Relaxed structures from a DFT study of C on O's site next to interstitial H in HfZrO4 (Pc)

They can include metastable forms and reference structures, such as a clean host or a free molecule. Learned potentials proposed many of the starting structures, and made any amorphous part.

A periodic cell (CHHf24O95Zr24, charge +3), relaxed in HSE06:
145
Lattice="-5.2731 -10.1022 5.0861 -5.25 5.0511 -10.1482 5.2808 -5.0511 -10.1641" pbc="T T T"
Zr -0.165 -1.212 -17.775
O -1.387 -4.859 -16.499
O -1.403 0.163 -16.485
O -0.721 -2.225 -15.99
Hf -2.446 -6.199 -15.305
Hf 0.192 -3.872 -15.23
Hf -2.449 -1.19 -15.229
O -3.787 -5.273 -13.964
O -1.209 -4.924 -13.953
O -3.809 -0.196 -13.958
O -1.191 0.158 -13.956
O -4.48 -7.897 -13.423
O -1.667 -7.43 -13.429
O -4.546 -2.892 -13.441
O 0.723 -2.9 -13.426
O -1.897 -2.204 -13.439
Zr -5.411 -6.22 -12.672
Zr -2.804 -3.848 -12.696
Zr 2.507 -3.846 -12.676
Zr -0.132 -1.188 -12.679
Zr -2.781 1.156 -12.71
Zr -2.938 -9.007 -12.568
Zr -0.125 -6.005 -12.541
O -4.081 -10.295 -11.39
O -1.431 -9.933 -11.371
O -4.019 -5.233 -11.417
O 1.237 -5.137 -11.359
O 3.851 -4.887 -11.416
O -1.379 -4.832 -11.422
O -4.033 -0.178 -11.407
O -1.4 0.194 -11.423
O -3.376 -7.907 -10.859
O -5.983 -7.252 -10.875
O -0.727 -7.192 -10.854
O -3.347 -2.844 -10.891
O 1.935 -2.817 -10.884
O -5.975 -2.208 -10.866
O -0.702 -2.164 -10.872
O -3.364 2.195 -10.902
Hf 2.809 -6.223 -10.159
Hf -2.442 -1.16 -10.154
Hf -2.45 -11.288 -10.107
Hf -5.125 -8.925 -10.104
Hf 0.175 -8.913 -10.124
Hf -2.455 -6.232 -10.119
Hf -5.075 -3.885 -10.138
Hf 0.212 -3.781 -10.073
Hf -5.077 1.162 -10.137
O -3.824 -10.286 -8.872
O -1.181 -9.925 -8.864
O -3.82 -5.223 -8.9
O 1.464 -5.207 -8.869
O -6.46 -4.882 -8.868
O -1.184 -4.865 -8.887
O 4.095 -4.879 -8.891
O -3.807 -0.163 -8.873
O -6.445 0.175 -8.877
O -1.197 0.232 -8.879
O 0.743 -7.889 -8.394
O 3.358 -7.257 -8.41
O -1.896 -2.174 -8.372
O -4.519 2.201 -8.373
O -1.906 -12.29 -8.345
O -4.555 -7.938 -8.33
O -7.19 -7.252 -8.344
O -1.919 -7.232 -8.343
O -4.548 -2.889 -8.321
O 0.736 -2.836 -8.316
O -7.185 -2.187 -8.345
Zr -2.737 -3.873 -7.65
Zr -0.14 -11.295 -7.605
Zr -2.772 -8.917 -7.586
Zr 2.491 -8.915 -7.622
Zr -5.422 -6.272 -7.626
Zr -0.138 -6.225 -7.602
Zr -8.057 -3.868 -7.605
Zr 2.504 -3.859 -7.59
Zr -5.392 -1.175 -7.623
Zr -0.154 -1.143 -7.606
Zr -2.77 1.223 -7.609
O 1.251 -10.298 -6.352
O -3.977 -5.308 -6.399
O -4.032 -10.278 -6.333
O -1.385 -9.92 -6.329
O -9.33 -5.246 -6.331
O 1.223 -5.235 -6.334
O -6.678 -4.892 -6.312
O -1.398 -4.848 -6.329
O -4.029 -0.155 -6.33
O -1.4 0.21 -6.34
O -6.012 -2.182 -5.869
O -0.708 -12.302 -5.811
O -3.338 -7.912 -5.781
O 1.901 -7.914 -5.831
O -5.994 -7.233 -5.787
O -0.724 -7.243 -5.805
O -8.606 -2.862 -5.794
O 1.917 -2.863 -5.788
O -3.373 -2.829 -5.844
O -0.729 -2.175 -5.805
O -3.356 2.204 -5.798
Hf -5.054 -3.878 -5.336
Hf 0.186 -13.973 -5.075
Hf -2.438 -11.26 -5.056
Hf -5.073 -8.919 -5.08
Hf 0.176 -8.929 -5.094
Hf -7.771 -6.295 -5.115
Hf -2.446 -6.215 -5.066
Hf 0.18 -3.865 -5.084
Hf -2.451 -1.162 -5.092
O -3.829 -10.258 -3.798
O -1.185 -9.908 -3.798
O -9.084 -5.242 -3.797
O -3.823 -5.015 -3.838
O -1.153 -4.9 -3.793
O -3.869 -0.251 -3.751
O -1.222 0.16 -3.804
O -6.374 -4.575 -3.68
O -1.897 -12.287 -3.272
O -4.545 -7.874 -3.282
O -7.173 -7.102 -3.269
C -5.842 -3.275 -3.349
O 0.677 -2.876 -3.268
O -2.028 -2.224 -3.314
O -1.947 -7.2 -3.246
Zr -2.773 -8.914 -2.526
Zr -0.129 -6.269 -2.527
Zr -2.648 -3.941 -2.482
Zr -0.181 -1.202 -2.536
Zr -5.387 -6.288 -2.437
H -5.451 -3.377 -2.335
O -4.04 -10.281 -1.252
O -1.41 -9.92 -1.255
O -4.031 -5.204 -1.252
O -1.395 -4.902 -1.236
O -3.473 -2.751 -0.924
O -0.783 -2.25 -0.773
O -3.382 -7.899 -0.737
O -5.986 -7.254 -0.716
Hf -2.465 -11.28 0.009
Hf -5.087 -8.953 0.024
Hf -2.458 -6.268 0.032
O -3.85 -10.286 1.277
O -3.832 -5.205 1.263
O -4.558 -7.92 1.804

A periodic cell (CHHf24O95Zr24, charge +2, net moment 1 μB), relaxed in HSE06:
145
Lattice="-5.2731 -10.1022 5.0861 -5.25 5.0511 -10.1482 5.2808 -5.0511 -10.1641" pbc="T T T"
Zr -0.164 -1.214 -17.775
O -1.392 -4.86 -16.498
O -1.391 0.167 -16.487
O -0.715 -2.209 -15.965
Hf -2.442 -6.198 -15.305
Hf 0.196 -3.862 -15.224
Hf -2.445 -1.178 -15.218
O -3.784 -5.272 -13.963
O -1.214 -4.892 -13.956
O -1.18 0.172 -13.962
O -3.808 -0.183 -13.946
O -4.444 -7.904 -13.443
O -1.626 -7.433 -13.438
O -4.551 -2.887 -13.44
O 0.709 -2.896 -13.395
O -1.908 -2.186 -13.423
Zr -2.872 -9.055 -12.655
Zr -5.398 -6.234 -12.679
Zr -2.807 -3.844 -12.694
Zr 2.524 -3.818 -12.666
Zr -0.138 -1.175 -12.681
Zr -2.781 1.178 -12.684
Zr -0.091 -5.918 -12.527
O -4.042 -10.307 -11.416
O -1.413 -9.92 -11.409
O -4.026 -5.233 -11.418
O 3.862 -4.874 -11.412
O -1.405 -4.798 -11.389
O -4.039 -0.187 -11.4
O -1.406 0.186 -11.42
O 1.269 -5.112 -11.324
O -3.341 -7.918 -10.907
O -5.976 -7.258 -10.886
O -3.356 -2.838 -10.897
O 1.934 -2.8 -10.868
O -5.986 -2.21 -10.877
O -0.7 -2.156 -10.856
O -3.362 2.18 -10.878
O -0.698 -7.153 -10.821
Hf -2.437 -11.287 -10.136
Hf -5.089 -8.931 -10.135
Hf 0.181 -8.894 -10.137
Hf -2.452 -6.243 -10.125
Hf 2.819 -6.211 -10.144
Hf -5.077 -3.882 -10.147
Hf -2.448 -1.166 -10.148
Hf -5.069 1.172 -10.128
Hf 0.2 -3.771 -10.049
O -3.822 -10.291 -8.885
O -1.187 -9.915 -8.888
O -3.823 -5.223 -8.892
O -6.462 -4.883 -8.9
O -1.187 -4.859 -8.863
O 4.082 -4.867 -8.888
O -3.817 -0.183 -8.867
O -6.46 0.171 -8.877
O -1.189 0.193 -8.878
O 1.458 -5.208 -8.849
O -1.909 -12.271 -8.352
O -4.542 -7.929 -8.367
O 0.73 -7.9 -8.368
O -7.195 -7.247 -8.356
O 3.345 -7.243 -8.388
O -7.199 -2.186 -8.357
O -1.91 -2.19 -8.356
O -1.923 -7.229 -8.336
O -4.557 -2.883 -8.34
O 0.737 -2.834 -8.3
O -4.564 2.162 -8.329
Zr -0.141 -11.279 -7.619
Zr -2.778 -8.918 -7.6
Zr 2.488 -8.915 -7.624
Zr -5.423 -6.267 -7.644
Zr -0.146 -6.222 -7.598
Zr -8.063 -3.868 -7.621
Zr -2.771 -3.871 -7.615
Zr 2.506 -3.859 -7.584
Zr -5.408 -1.187 -7.619
Zr -0.166 -1.152 -7.592
Zr -2.784 1.184 -7.595
O 1.252 -10.298 -6.352
O -4.017 -5.304 -6.371
O -6.684 -4.898 -6.382
O -4.035 -10.268 -6.338
O -1.383 -9.912 -6.342
O -9.323 -5.238 -6.334
O 1.222 -5.234 -6.323
O -1.413 -4.858 -6.315
O -4.056 -0.187 -6.304
O -1.419 0.184 -6.327
O -6.042 -2.212 -5.884
O -0.71 -12.299 -5.824
O -3.34 -7.911 -5.793
O 1.91 -7.912 -5.817
O -5.997 -7.259 -5.824
O -0.727 -7.238 -5.791
O -8.609 -2.864 -5.793
O -3.413 -2.855 -5.807
O 1.911 -2.859 -5.789
O -0.749 -2.192 -5.791
O -3.358 2.188 -5.771
Hf -5.142 -3.929 -5.258
Hf 0.182 -13.972 -5.084
Hf -2.433 -11.249 -5.057
Hf -5.081 -8.92 -5.075
Hf 0.179 -8.921 -5.094
Hf -7.725 -6.26 -5.084
Hf -2.461 -6.217 -5.059
Hf 0.177 -3.869 -5.072
Hf -2.479 -1.188 -5.073
O -6.495 -4.952 -3.862
O -3.822 -10.258 -3.797
O -1.176 -9.912 -3.806
O -9.139 -5.287 -3.803
O -3.843 -5.021 -3.815
O -1.167 -4.892 -3.785
O -1.214 0.162 -3.797
O -3.841 -0.189 -3.739
O -1.887 -12.292 -3.277
O -4.544 -7.866 -3.301
O -7.208 -7.244 -3.256
C -5.614 -2.899 -3.287
O 0.669 -2.871 -3.261
O -2.043 -2.211 -3.281
O -1.951 -7.2 -3.246
Zr -2.781 -8.909 -2.524
Zr -0.132 -6.261 -2.524
Zr -5.429 -6.248 -2.525
Zr -2.667 -3.936 -2.465
Zr -0.175 -1.19 -2.529
H -5.488 -3.503 -2.392
O -4.056 -10.278 -1.255
O -1.414 -9.93 -1.275
O -4.042 -5.214 -1.261
O -1.397 -4.894 -1.236
O -3.435 -2.774 -0.859
O -3.376 -7.915 -0.726
O -5.996 -7.248 -0.732
O -0.77 -2.23 -0.749
Hf -2.466 -11.275 0
Hf -5.107 -8.936 0.015
Hf -2.471 -6.262 0.021
O -3.85 -10.284 1.269
O -3.841 -5.205 1.262
O -4.574 -7.915 1.801

A periodic cell (CHHf24O95Zr24, charge +1), relaxed in HSE06:
145
Lattice="-5.2731 -10.1022 5.0861 -5.25 5.0511 -10.1482 5.2808 -5.0511 -10.1641" pbc="T T T"
Zr -0.119 -1.206 -17.743
O -1.349 -4.859 -16.497
O -1.397 0.177 -16.496
O -0.69 -2.185 -15.942
Hf 0.231 -3.855 -15.224
Hf -2.438 -1.168 -15.219
Hf -2.48 -5.946 -15.111
O -3.81 -0.158 -13.963
O -1.173 0.177 -13.968
O -3.851 -5.132 -13.875
O -1.141 -4.803 -13.921
O -4.508 -7.889 -13.492
O -4.541 -2.814 -13.415
O 0.751 -2.848 -13.428
O -1.912 -2.153 -13.404
O -1.93 -7.128 -13.299
Zr -2.767 -8.879 -12.68
Zr -5.404 -6.231 -12.664
Zr -0.14 -6.242 -12.663
Zr 2.498 -3.861 -12.689
Zr -0.128 -1.172 -12.69
Zr -2.768 1.19 -12.692
Zr -2.767 -3.793 -12.606
O -4.026 -10.274 -11.416
O -1.399 -9.912 -11.413
O -4.045 -5.216 -11.378
O 1.231 -5.224 -11.408
O -1.399 -4.852 -11.388
O 3.846 -4.878 -11.405
O -4.024 -0.163 -11.406
O -1.392 0.19 -11.415
O -3.35 -7.897 -10.886
O -5.978 -7.267 -10.898
O 1.955 -2.856 -10.874
O -5.972 -2.184 -10.903
O -0.708 -2.193 -10.886
O -3.358 2.238 -10.903
O -0.691 -7.234 -10.841
O -3.347 -2.834 -10.844
Hf 2.797 -6.243 -10.156
Hf -5.076 1.198 -10.157
Hf -2.428 -11.272 -10.142
Hf -5.071 -8.936 -10.145
Hf 0.187 -8.93 -10.145
Hf -2.443 -6.223 -10.145
Hf -5.087 -3.859 -10.141
Hf 0.192 -3.866 -10.148
Hf -2.427 -1.152 -10.144
O -3.805 -10.289 -8.887
O -1.172 -9.932 -8.882
O -3.812 -5.219 -8.869
O 1.443 -5.227 -8.883
O -6.432 -4.911 -8.919
O -1.187 -4.862 -8.879
O 4.063 -4.892 -8.88
O -3.833 -0.182 -8.879
O -6.45 0.195 -8.89
O -1.187 0.176 -8.88
O -7.17 -7.25 -8.366
O -7.123 -2.181 -8.43
O -1.881 -12.289 -8.34
O -4.534 -7.953 -8.347
O 0.726 -7.916 -8.345
O -1.918 -7.233 -8.341
O 3.348 -7.234 -8.348
O -4.566 -2.866 -8.326
O 0.713 -2.866 -8.346
O -1.926 -2.178 -8.347
O -4.551 2.169 -8.335
Zr -7.959 -3.906 -7.734
Zr -5.42 -1.149 -7.664
Zr -0.11 -11.304 -7.612
Zr -2.762 -8.931 -7.605
Zr 2.483 -8.899 -7.613
Zr -5.387 -6.269 -7.612
Zr -0.152 -6.223 -7.623
Zr -2.781 -3.861 -7.609
Zr 2.469 -3.867 -7.602
Zr -0.154 -1.191 -7.603
Zr -2.775 1.184 -7.602
O -6.605 -4.99 -6.395
O -4.024 -10.296 -6.337
O 1.229 -10.263 -6.299
O -1.389 -9.941 -6.333
O -3.999 -5.271 -6.331
O 1.219 -5.241 -6.336
O -9.299 -5.087 -6.33
O -1.409 -4.855 -6.335
O -4.065 -0.212 -6.324
O -1.422 0.178 -6.326
O -0.601 -12.323 -5.805
O -3.331 -7.929 -5.796
O 1.936 -7.921 -5.782
O -5.971 -7.283 -5.789
O -0.713 -7.233 -5.813
O 1.893 -2.858 -5.821
C -7.783 -2.834 -5.797
O -3.455 -2.825 -5.808
O -6.322 -2.399 -5.792
O -0.754 -2.209 -5.808
O -3.338 2.196 -5.806
Hf -2.429 -11.28 -5.066
Hf -5.067 -8.941 -5.067
Hf 0.158 -8.886 -5.052
Hf -7.699 -6.232 -5.074
Hf -2.441 -6.242 -5.079
Hf -5.049 -3.97 -5.061
Hf 0.169 -3.876 -5.07
Hf -2.461 -1.179 -5.06
Hf 0.088 -14.051 -5.012
H -7.831 -3.591 -5.016
O -3.81 -10.297 -3.81
O -1.191 -9.93 -3.803
O -9.108 -5.239 -3.797
O -3.84 -5.241 -3.809
O -6.463 -4.878 -3.796
O -1.213 -4.867 -3.812
O -3.82 -0.168 -3.798
O -1.193 0.182 -3.794
O -1.899 -12.311 -3.286
O -4.56 -7.93 -3.261
O -7.195 -7.241 -3.269
O -1.925 -7.235 -3.279
O -4.572 -2.868 -3.294
O 0.693 -2.873 -3.261
O -1.926 -2.176 -3.261
Zr -2.789 -8.917 -2.533
Zr -5.426 -6.255 -2.511
Zr -0.158 -6.207 -2.532
Zr -2.796 -3.858 -2.535
Zr -0.139 -1.17 -2.526
O -4.06 -10.282 -1.267
O -1.425 -9.931 -1.27
O -4.051 -5.233 -1.258
O -1.415 -4.842 -1.263
O -3.354 -7.916 -0.723
O -5.986 -7.252 -0.719
O -3.36 -2.858 -0.735
O -0.713 -2.163 -0.706
Hf -2.461 -11.303 -0.015
Hf -5.091 -8.936 0.014
Hf -2.459 -6.224 -0.017
O -3.866 -10.351 1.246
O -3.821 -5.227 1.288
O -4.509 -7.922 1.803

A periodic cell (CHHf24O95Zr24, net moment 1 μB), relaxed in HSE06:
145
Lattice="-5.2731 -10.1022 5.0861 -5.25 5.0511 -10.1482 5.2808 -5.0511 -10.1641" pbc="T T T"
Zr -0.133 -1.178 -17.77
O -1.388 -4.874 -16.492
O -1.392 0.184 -16.494
O -0.703 -2.183 -15.954
Hf -2.437 -6.236 -15.224
Hf 0.197 -3.856 -15.241
Hf -2.442 -1.175 -15.223
O -3.834 -5.235 -13.966
O -1.232 -4.798 -13.976
O -3.817 -0.175 -13.956
O -1.183 0.185 -13.966
O -4.556 -7.924 -13.422
O -1.936 -7.186 -13.399
O -4.555 -2.872 -13.43
O 0.706 -2.867 -13.416
O -1.931 -2.154 -13.402
Zr -2.779 -8.9 -12.701
Zr -5.412 -6.233 -12.682
Zr -2.809 -3.847 -12.69
Zr 2.494 -3.841 -12.679
Zr -0.149 -1.177 -12.688
Zr -2.781 1.184 -12.683
Zr -0.18 -6.037 -12.646
O -4.028 -10.278 -11.421
O -1.391 -9.898 -11.429
O -4.052 -5.223 -11.418
O 1.229 -5.184 -11.385
O 3.851 -4.874 -11.421
O -1.449 -4.811 -11.375
O -4.037 -0.179 -11.406
O -1.406 0.191 -11.414
O -3.343 -7.906 -10.881
O -5.981 -7.246 -10.872
O -3.367 -2.835 -10.882
O 1.918 -2.835 -10.875
O -5.987 -2.202 -10.873
O -0.709 -2.172 -10.864
O -3.346 2.192 -10.874
O -0.702 -7.176 -10.779
Hf -2.438 -11.261 -10.162
Hf -5.079 -8.927 -10.151
Hf 0.202 -8.896 -10.153
Hf -2.451 -6.233 -10.133
Hf 2.813 -6.236 -10.15
Hf -5.086 -3.877 -10.143
Hf 0.182 -3.838 -10.112
Hf -2.451 -1.17 -10.147
Hf -5.077 1.178 -10.135
O -3.824 -10.282 -8.89
O -1.191 -9.912 -8.896
O -3.832 -5.222 -8.89
O 1.445 -5.224 -8.875
O -6.465 -4.877 -8.888
O -1.194 -4.861 -8.864
O 4.075 -4.876 -8.894
O -3.823 -0.175 -8.874
O -6.457 0.172 -8.874
O -1.197 0.182 -8.879
O -1.925 -12.274 -8.357
O -4.556 -7.925 -8.349
O 0.714 -7.923 -8.337
O -7.197 -7.236 -8.341
O -1.943 -7.215 -8.306
O 3.345 -7.232 -8.348
O -4.558 -2.876 -8.337
O 0.709 -2.865 -8.325
O -7.196 -2.187 -8.336
O -1.924 -2.183 -8.349
O -4.557 2.182 -8.335
Zr -0.151 -11.279 -7.621
Zr -2.785 -8.922 -7.609
Zr 2.489 -8.922 -7.611
Zr -5.425 -6.248 -7.62
Zr -0.148 -6.234 -7.61
Zr -8.059 -3.87 -7.602
Zr -2.776 -3.876 -7.616
Zr 2.488 -3.866 -7.607
Zr -5.419 -1.191 -7.597
Zr -0.163 -1.176 -7.601
Zr -2.782 1.188 -7.602
O -4.019 -5.271 -6.366
O -6.685 -4.891 -6.356
O -4.044 -10.281 -6.339
O 1.228 -10.293 -6.346
O -1.404 -9.92 -6.346
O -9.321 -5.235 -6.331
O 1.226 -5.238 -6.335
O -1.402 -4.864 -6.327
O -4.046 -0.185 -6.323
O -1.422 0.18 -6.328
O -0.724 -12.299 -5.815
O -3.346 -7.931 -5.786
O 1.924 -7.917 -5.797
O -0.704 -7.25 -5.802
O -5.979 -7.247 -5.797
O -8.62 -2.865 -5.784
O -3.359 -2.867 -5.805
O 1.909 -2.861 -5.799
O -5.998 -2.214 -5.813
O -0.731 -2.191 -5.792
O -3.354 2.204 -5.797
Hf 0.17 -13.977 -5.079
Hf -2.452 -11.267 -5.069
Hf -5.09 -8.929 -5.065
Hf 0.181 -8.938 -5.085
Hf -2.441 -6.253 -5.085
Hf -7.722 -6.229 -5.066
Hf -5.072 -3.914 -5.139
Hf 0.179 -3.874 -5.076
Hf -2.472 -1.186 -5.056
O -3.837 -10.285 -3.803
O -1.203 -9.923 -3.813
O -3.815 -5.287 -3.829
O -9.099 -5.228 -3.803
O -6.469 -4.88 -3.831
O -1.187 -4.891 -3.801
O -3.847 -0.157 -3.788
O -1.211 0.168 -3.801
O -1.933 -12.285 -3.271
O -4.572 -7.935 -3.253
O -7.197 -7.231 -3.261
O -1.927 -7.24 -3.261
O 0.688 -2.872 -3.267
O -1.963 -2.207 -3.268
C -4.728 -2.895 -3.147
Zr -2.796 -8.918 -2.527
Zr -5.418 -6.238 -2.538
Zr -0.148 -6.249 -2.522
Zr -2.739 -3.943 -2.542
Zr -0.171 -1.19 -2.528
H -5.187 -3.544 -2.395
O -4.062 -10.289 -1.252
O -1.429 -9.926 -1.266
O -4.027 -5.268 -1.252
O -1.401 -4.884 -1.248
O -3.362 -7.926 -0.708
O -5.995 -7.242 -0.724
O -3.333 -2.879 -0.709
O -0.725 -2.194 -0.719
Hf -2.47 -11.277 0.005
Hf -5.105 -8.927 0.013
Hf -2.469 -6.239 0.014
O -3.849 -10.283 1.274
O -3.842 -5.225 1.276
O -4.58 -7.921 1.813

A periodic cell (CHHf24O95Zr24, charge -1), relaxed in HSE06:
145
Lattice="-5.2731 -10.1022 5.0861 -5.25 5.0511 -10.1482 5.2808 -5.0511 -10.1641" pbc="T T T"
Zr -0.132 -1.179 -17.757
O -1.365 -4.828 -16.501
O -1.389 0.188 -16.476
O -0.689 -2.179 -15.931
Hf -2.432 -6.148 -15.205
Hf 0.213 -3.868 -15.228
Hf -2.428 -1.173 -15.214
O -3.81 -0.175 -13.955
O -1.172 0.182 -13.953
O -3.822 -5.211 -13.935
O -1.147 -4.82 -13.922
O -4.541 -2.858 -13.411
O 0.735 -2.855 -13.424
O -1.917 -2.167 -13.4
O -4.627 -7.982 -13.295
O -1.926 -7.173 -13.339
Zr -2.802 -8.895 -12.707
Zr -5.414 -6.242 -12.661
Zr -0.141 -6.234 -12.677
Zr -2.768 -3.858 -12.662
Zr 2.496 -3.86 -12.689
Zr -0.136 -1.182 -12.684
Zr -2.771 1.185 -12.672
O -4.025 -10.287 -11.402
O -1.404 -9.903 -11.423
O -4.037 -5.232 -11.397
O 1.233 -5.23 -11.412
O -1.4 -4.861 -11.392
O 3.856 -4.885 -11.426
O -4.036 -0.191 -11.405
O -1.398 0.18 -11.41
O -3.335 -2.858 -10.858
O 1.916 -2.856 -10.877
O -5.969 -2.203 -10.891
O -0.706 -2.192 -10.872
O -3.329 -7.915 -10.849
O -5.975 -7.237 -10.844
O -0.688 -7.231 -10.843
O -3.327 2.162 -10.843
Hf -2.433 -11.269 -10.149
Hf -5.069 -8.923 -10.144
Hf 0.188 -8.931 -10.148
Hf -2.438 -6.233 -10.142
Hf 2.82 -6.234 -10.148
Hf -5.08 -3.877 -10.133
Hf 0.188 -3.876 -10.147
Hf -2.442 -1.173 -10.143
Hf -5.078 1.175 -10.134
O -3.811 -10.279 -8.877
O -1.173 -9.934 -8.877
O -3.806 -5.23 -8.875
O 1.432 -5.236 -8.884
O -6.426 -4.913 -8.901
O -1.186 -4.871 -8.873
O 4.033 -4.901 -8.861
O -3.817 -0.184 -8.874
O -6.452 0.171 -8.877
O -1.188 0.182 -8.884
O -7.138 -2.204 -8.386
O -1.911 -12.283 -8.344
O -4.551 -7.93 -8.331
O 0.714 -7.923 -8.343
O -7.197 -7.235 -8.32
O -1.918 -7.231 -8.33
O 3.345 -7.246 -8.346
O -4.541 -2.877 -8.327
O 0.711 -2.874 -8.341
O -1.914 -2.178 -8.341
O -4.563 2.168 -8.321
Zr -0.129 -11.303 -7.582
Zr -2.777 -8.92 -7.602
Zr 2.485 -8.917 -7.612
Zr -5.408 -6.233 -7.603
Zr -0.142 -6.236 -7.609
Zr -2.768 -3.871 -7.606
Zr 2.488 -3.874 -7.61
Zr -8.078 -3.842 -7.6
Zr -5.409 -1.189 -7.59
Zr -0.144 -1.184 -7.612
Zr -2.779 1.193 -7.609
O -6.634 -4.884 -6.357
O -4.041 -10.282 -6.33
O 1.217 -10.244 -6.329
O -1.41 -9.916 -6.33
O -9.316 -5.336 -6.331
O -4.019 -5.238 -6.333
O 1.231 -5.234 -6.337
O -1.394 -4.865 -6.332
O -4.015 -0.175 -6.332
O -1.4 0.185 -6.342
O -0.751 -12.306 -5.807
O -3.345 -7.909 -5.792
O 1.923 -7.898 -5.791
O -5.984 -7.249 -5.791
O -0.713 -7.238 -5.796
O -3.318 -2.868 -5.79
O 1.92 -2.861 -5.794
O -0.704 -2.184 -5.793
O -3.338 2.2 -5.794
C -8.583 -2.885 -5.711
O -5.896 -2.133 -5.749
H -7.778 -3.478 -5.258
Hf 0.163 -13.99 -5.074
Hf -2.454 -11.277 -5.067
Hf -5.086 -8.918 -5.064
Hf 0.177 -8.913 -5.059
Hf -7.727 -6.22 -5.081
Hf -2.449 -6.222 -5.071
Hf -5.066 -3.863 -5.076
Hf 0.187 -3.871 -5.07
Hf -2.45 -1.169 -5.071
O -3.835 -10.276 -3.805
O -1.2 -9.926 -3.806
O -9.122 -5.265 -3.784
O -3.831 -5.224 -3.805
O -6.475 -4.852 -3.816
O -1.197 -4.872 -3.807
O -3.821 -0.173 -3.799
O -1.204 0.186 -3.812
O -1.948 -12.277 -3.259
O -4.565 -7.912 -3.265
O -7.198 -7.222 -3.263
O -1.928 -7.233 -3.274
O -4.566 -2.874 -3.252
O 0.698 -2.885 -3.255
O -1.939 -2.186 -3.27
Zr -2.789 -8.916 -2.532
Zr -5.434 -6.222 -2.532
Zr -0.157 -6.23 -2.531
Zr -2.792 -3.866 -2.522
Zr -0.161 -1.189 -2.54
O -4.046 -10.284 -1.268
O -1.423 -9.921 -1.263
O -4.055 -5.236 -1.255
O -1.419 -4.877 -1.259
O -3.357 -7.911 -0.731
O -5.992 -7.241 -0.732
O -3.358 -2.865 -0.714
O -0.737 -2.213 -0.717
Hf -2.461 -11.275 0.019
Hf -5.095 -8.931 -0.005
Hf -2.451 -6.238 0.01
O -3.869 -10.297 1.255
O -3.824 -5.234 1.281
O -4.569 -7.908 1.773
